First-principles data

r²SCAN gives Mg on the Mn site (Mg_Mn) in LaMnAl3 in R-3m (substitution level 1/7) a lattice constant a of 6.619 Å, a lattice constant c of 8.026 Å, a mean distance from the doped site to its 6 nearest neighbours of 2.613 Å and a change in volume per atom of 3.687 %.
mBEEF gives the (010) surface of FrZnI3 in Cmc21 (22.1 Å film) a calculated smallest direct gap of 3.738 eV.